DFT results

r2SCAN+rVV10 predicts that the (11-1) surface of Sc8Co2Ru (space group C2/m) (no spin) has a surface energy of 1.48 J/m².
r²SCAN predicts that the (11-22) surface plane of hexagonal Zr2VAl3 (space group P63/mmc, No. 194) has a surface energy of 1.88 J/m².
r²SCAN gives the (101) surface of BaIn2O4 (space group P21/c) a surface energy of 1.04 J/m².
r²SCAN gives the (031) surface plane of orthorhombic Li3Ti3V5Co8Si8 (space group Pmm2, No. 25) (non-spin-polarized) (remark: may be polar) a surface energy of 2.54 J/m².
r²SCAN predicts that the (001) surface plane of tetragonal LaZr4Ru3Sn (space group P4/nmm, No. 129) has a surface energy of 0.56 J/m².
r2SCAN+rVV10 predicts that the (0001) surface plane of trigonal CsAlTaSi2N5 (space group P3, No. 143) (remark: perhaps lowered by a distortion) has a surface energy of 0.13 J/m².
r²SCAN gives the (100) surface of MgAlHf2N4 (space group P4/mmm) a surface energy of 1.40 J/m².
r²SCAN predicts that the (11-22) surface plane of hexagonal Sr2Th3Ge3C (space group P63/mcm, No. 193) has a surface energy of 0.97 J/m².
r²SCAN gives the (101) surface plane of tetragonal SrCa2AlO4F (space group I4/mcm, No. 140) (remark: may be polar) a surface energy of 1.77 J/m².
r2SCAN+D4 gives the (100) surface plane of monoclinic Sb4Te (space group C2/m, No. 12) a surface energy of 0.14 J/m².
r²SCAN gives the (190) surface plane of orthorhombic Y2CdGa3Ge (space group Cmcm, No. 63) a surface energy of 0.90 J/m².
r²SCAN predicts that the (01-1) surface plane of triclinic Bi6RuO12 (space group P-1, No. 2) has a surface energy of 0.31 J/m².
r²SCAN gives the (100) surface of UTaN3 (space group Pnma) a surface energy of 1.38 J/m².
r²SCAN gives the (01-12) surface of Ta4MnAl7 (space group R-3m) a surface energy of 1.94 J/m².
r2SCAN+rVV10 predicts that the (210) surface of Ba2MgMoO6 (space group Fm-3m) has a surface energy of 1.40 J/m².
r²SCAN predicts that the (100) surface plane of orthorhombic InNb2MoO6 (space group Amm2, No. 38) has a surface energy of 0.09 J/m².
r²SCAN gives the (001) surface plane of tetragonal MoO(PO4) (space group P4/n, No. 85) a surface energy of 0.17 J/m².
r2SCAN+rVV10 gives the (100) surface plane of orthorhombic InIr3Te2S3 (space group P212121, No. 19) a surface energy of 1.15 J/m².
r²SCAN predicts that the (20-1) surface plane of monoclinic LuAM has a surface energy of 1.39 J/m².
r²SCAN predicts that the (11-20) surface plane of rhombohedral Al17P18H3 (space group R3m, No. 160) has a surface energy of 0.84 J/m².
r²SCAN gives the (021) surface plane of monoclinic K4P2O6·4H2O (space group Cc, No. 9) a surface energy of 0.42 J/m².
r2SCAN+rVV10 predicts that the (20-1) surface plane of monoclinic RbScAl4CTeSe5 (space group Cm, No. 8) has a surface energy of 0.74 J/m².
r²SCAN predicts that the (111) surface plane of orthorhombic TaW3B4 (space group Pmm2, No. 25) has a surface energy of 2.57 J/m².
r²SCAN predicts that the (103) surface plane of tetragonal AcNi2Sb2 (space group P4/nmm, No. 129) (non-spin-polarized) has a surface energy of 0.92 J/m².